At the GGA-PBEsol level, tetragonal WIr (I4$_{1}$/amd) shows an E$_{form}$ of -0.16 eV atom⁻¹.

At the HSE level, tetragonal MgLu$_{3}$Y$_{2}$ (P4/mmm) shows an E$_{form}$ of 0.00 eV atom⁻¹.

According to r2SCAN+D4, tetragonal CsCuI$_{2}$ (P4/nmm) has an E$_{form}$ of -1.08 eV atom⁻¹.

At the HSE level, MgCu2SiOTe3 (Cm) shows an E$_{form}$ of -0.66 eV atom⁻¹.

According to SCAN, Rb3AuI4 (Cmmm) (remark: doubtful: it includes the strain energy of another functional's geometry) has an E$_{form}$ of -1.31 eV atom⁻¹.

According to r²SCAN, tetragonal Sr$_{3}$CaAu$_{2}$Sb$_{2}$ (P$\bar{4}$m2) has an E$_{form}$ of -1.05 eV atom⁻¹.

According to HSE, cubic MgTiPtIr (F$\bar{4}$3m) has an E$_{form}$ of -0.89 eV atom⁻¹.

At the r²SCAN level, WMoGe4 (C2/m) shows an E$_{form}$ of 0.01 eV atom⁻¹.

At the AM05 level, tetragonal LaAgAl$_{6}$ (P4/mmm) (remark: doubtful: it includes the strain energy of another functional's geometry) shows an E$_{form}$ of -0.19 eV atom⁻¹.

According to DFT-LDA, rhombohedral AgAlS$_{2}$ (R$\bar{3}$m) (remark: doubtful: it includes the strain energy of another functional's geometry) has an E$_{form}$ of -0.81 eV atom⁻¹.

At the r²SCAN level, ZrTiSi (P-62m) shows an E$_{form}$ of -0.85 eV atom⁻¹.

At the optB86b-vdW level, monoclinic NiCuAl$_{2}$ (Cm) (remark: doubtful: it includes the strain energy of another functional's geometry) shows an E$_{form}$ of -0.39 eV atom⁻¹.

According to vdW-DF2, ordered Cd$_{0.25}$Hg$_{0.75}$S$_{0.25}$Se$_{0.25}$Te$_{0.5}$ (#8) has an E$_{form}$ of -0.12 eV atom⁻¹.

At the GGA-PBEsol level, NdNi4Cd (F-43m) shows an E$_{form}$ of -0.29 eV atom⁻¹.

At the SCAN level, tetragonal HfZrMoZn (P4mm) shows an E$_{form}$ of -0.23 eV atom⁻¹.

At the optB86b-vdW level, monoclinic Fr$_{2}$Na$_{3}$I$_{5}$ (C2/m) (remark: doubtful: it includes the strain energy of another functional's geometry) shows an E$_{form}$ of -1.63 eV atom⁻¹.

According to SCAN+rVV10, orthorhombic CdGePAs (I2$_{1}$2$_{1}$2$_{1}$) has an E$_{form}$ of -0.11 eV atom⁻¹.

According to DFT-LDA, Zr2FeRh (P4/mmm) (remark: doubtful: it includes the strain energy of another functional's geometry) has an E$_{form}$ of -0.50 eV atom⁻¹.

According to PET-MAD-S 1.6 (machine-learned potential), rhombohedral Ti$_{3}$Mo$_{3}$PdAl (R3) has an E$_{form}$ of -0.26 eV atom⁻¹.

According to PET-MAD-S 1.6 (machine-learned potential), A15 Ti$_{3}$Sb has an E$_{form}$ of -0.46 eV atom⁻¹.

At the r²SCAN level, monoclinic Zr$_{2}$NiSn (P2$_{1}$/m) shows an E$_{form}$ of -0.48 eV atom⁻¹.

At the r²SCAN level, cubic CaAu$_{2}$In (Fm$\bar{3}$m) shows an E$_{form}$ of -0.64 eV atom⁻¹.

According to r2SCAN+D3(BJ), In4AlSb5 (I-4) has an E$_{form}$ of -0.21 eV atom⁻¹.

According to AM05, orthorhombic K$_{2}$InLiTeSe (I2$_{1}$2$_{1}$2$_{1}$) (remark: doubtful: it includes the strain energy of another functional's geometry) has an E$_{form}$ of -0.74 eV atom⁻¹.